Simulation summary

## MgZnO<sub>2</sub> (space group Pmc2<sub>1</sub>), Nb replacing Zn, atomically ordered alloy, each species in equilibrium with its pure elemental phase
rev-vdW-DF2 with HSE06 band edges results
remark: an unsure finite-size correction; not checked against measurements
energy of defect formation with the Fermi level at the gap centre: -2.20 eV
most stable charge state with the Fermi level at midgap: 3 e

## galena (lead monosulfide), Ni at an interstitial site, atoms exchanged with reservoirs of the pure elements
rev-vdW-DF2 with HSE06 band edges results
remark: a lower state may be missing; not checked against measurements
energy of defect formation with the Fermi level at the gap centre: 1.24 eV
most stable charge state with the Fermi level at midgap: 0.00 e